Calculated properties

Within GGA-PBEsol, Sr4Ca4SnGe3 [No. 6] is found to have a Sn–neighbour distance averaged over the 9 closest atoms of 3.351 Å and a Ge–neighbour distance averaged over the 9 closest atoms of 3.296 Å.